Computed values

Task: estimate the HSE06+D3(BJ) result for Nb3VS8 in P-6m2.
Answer: net magnetization 0.32 μB per atom